Simulation summary

HSE06 gives O8 P2 Rb1 Ta1 (C2/m) (+1.5% uniaxial strain along [001], other dimensions held) a calculated E_gap of 5.04 eV. evGW@r2SCAN gives Bi1 F5 N2 (Immm) a calculated E_gap of 7.93 eV. PBEsol+U gives LiNbO3-type ZnSnO3 (R3c) a calculated E_gap of 1.52 eV. Experiment gives it a band gap of 3.4 eV. HSE06 gives Cu2 Nb1 Sn4 Zr1 (Cm) (at 8 GPa) a calculated E_gap of 0.00 eV. HSE06 predicts that Hf2 Se6 Sn1 (C2/m) (on the lattice of Hf2TiSe6) has a calculated E_gap of 0.82 eV. AM05 gives Ir1 La2 Os1 Si4 (Amm2) a calculated E_gap of 0.00 eV. HSE06 gives Cs1 K1 Se1 (P4/nmm) (on the lattice of CsTlSe) a calculated E_gap of 2.95 eV. HSE06 predicts that Ga1 S3 Y1 (Pnma) has a calculated E_gap of 2.29 eV.